Computed values

Calculations on a thorium disulfide(0001) slab (space group #194) with r²SCAN+rVV10 yield a specific surface energy of 0.13 J m-2. Calculations on a MgIn2Ti(BO3)4(-112) slab (space group #2) with r2SCAN yield a specific surface energy of 0.94 J m-2. Calculations on an indium titanate(011) slab (space group #63) with r2SCAN yield a specific surface energy of 0.91 J m-2. With r2SCAN, we obtain for the (0001) surface of hcp Tc (space group P63/mmc) a specific surface energy of 2.34 J m-2.